* monoclinic BaFe₂(SeO₃)₄(102̄) slab in P2/c, no. 13, terminated by half a layer of Fe over Se: r2SCAN+U computed E_g,surf 2.16 eV